DFT results

| formula | symmetry | system | functional | result |
|---|---|---|---|---|
| BiSbO4 (bismuth antimonate) | P-4m2 | at p = 5 GPa | DFT (PBEsol) | DOS near EF (about ±0.2 eV) 0.186 states/eV per atom |
| Zn4MgO5 | Cm | +1% (100) biaxial strain | SevenNet-l3i5 (machine-learned potential) | E_strain 1.386 meV/atom; avg. in-plane stress (+ = tension) 1.799 GPa |